DFT results

* amorphous InGaZnO4 of low density (5.53 g/cm³), In atom (bonded to 6 O; 3.89 Å from the defect) at an O vacancy (charge +2; the missing O was bonded to 2 In and 1 Zn; nearest metals In at 2.2 Å, In at 2.4 Å, Zn at 2.6 Å, Zn at 3.7 Å and Zn at 3.7 Å): HSE06 on r²SCAN geometries (remark: such values missed their lab check, which had only other elements; a learned potential made the glass) quadrupole coupling constant C_Q of ¹¹⁵In -105 MHz